First-principles data

| crystal | functional | remark | log10(k_f/s⁻¹) at 200 °C | log10(k_f/s⁻¹) at 300 °C | log10(k_f/s⁻¹) at 400 °C | log10 of the reverse rate coefficient in s⁻¹ per surface site at 300 °C, for unit coverages of the reacting species |
|---|---|---|---|---|---|---|
| loss of one Cl atom from adsorbed RuCl(CO)3 to the Ru(0001) surface, leaving Ru(CO)3* and Cl* | harmonic transition-state theory on RPBE//rev-vdW-DF2 | - | 12.0 | 12.1 | 12.1 | 10.3 |
| loss of one H atom from adsorbed CHNH2 to the Mo(110) surface, leaving CNH2* and H* | harmonic transition-state theory on rev-vdW-DF2 | this method missed its lab check on barriers | 10.4 | 10.9 | 11.3 | 5.4 |